Calculated properties

PBEsol on rescaled r2SCAN geometries gives the bound O–vacancy pair, with the vacancy on the Ti site, in titanium trialuminide (space group I4/mmm, tetragonal) (O next to 3 Al and 1 Ti, including the vacancy's formation, O taken from H2O with release of H2, removed Ti referred to the pure element) (remark: not checked against measurements) a heat of solution without zero-point correction of 1.99 eV and a solution energy E_sol with r²SCAN ZPE of 1.76 eV.